Computed values

We ran DFT (PBEsol) on the band of the O-H stretch of hydrogen-bonded OH bonded to Si (the lower in wavenumber of 2 such; one mode per cell) at the reacting site after the step O-H* + O-Hf(OH)3* → (O)2Hf(OH)2* + H2O (earlier: HfCl4 binds at O-H and loses Cl as HCl, then H2O replaces the grafted group's Cl with OH, releasing HCl (three times)) on a-SiO2 (4.1 OH/nm²) (A_cell = 1.5 nm²) (remark: not checked against measurements; one small patch, and a learned potential made the glass; the product may have lower forms; rough, from few k-points) and found that its infrared intensity (per cell, summed over both in-plane directions) is 1900 km/mol.
We ran r2SCAN+rVV10 on the band of the bend of SiH bonded to three Si (mixed with the twist of SiH2 bonded to C and Si; 5 modes per cell) at the reacting site before the step SiH2CH3* → SiH* + CH4(g) (at two bonded surface atoms (Si-SiH2CH3 and Si-H)) on Si(110) surface with all other sites capped by H (A_cell = 1.3 nm²) (remark: not checked against measurements) and found that its infrared intensity (per cell, field normal to the surface) is 2.2 km/mol.
We ran DFT (PBEsol) on the band of the Si-H stretch of SiH bonded to three Si (one mode per cell) at the reacting site after the step PH3(g) → PH2* + H* (at the two atoms of one dimer (bare Si and bare Si)) on clean Si0.75Ge0.25(001) (2 × 1) (A_cell = 2.4 nm²) (remark: not checked against measurements; the product may have lower forms; rough, from few k-points) and found that its infrared intensity (per cell, summed over both in-plane directions) is 17 km/mol.
We ran DFT (PBEsol) on the band of the Si-N stretch of NH2 bonded to Si (the higher in wavenumber of 2 such; 2 modes per cell) at the reacting site after the step N-H* + Hf(NEtMe)4 → N-Hf(NEtMe)3* + HNEtMe on β-Si3N4(0001) with NH2 and NH coverages of 6.0 and 6.0 nm⁻² (A_cell = 1.5 nm²) (remark: not checked against measurements; the product may have lower forms; rough, from few k-points) and found that its infrared intensity (per cell, summed over both in-plane directions) is 260 km/mol.